Calculated properties

Within MS2, magnesium gallium selenide (P-42m, no. 111) is found to have a directionally averaged hole effective mass (harmonic mean) of 0.858 m_e.
MgAg2SnS4 (I-42m) was studied in B3PW91, where its calculated E_g equals 1.96 eV.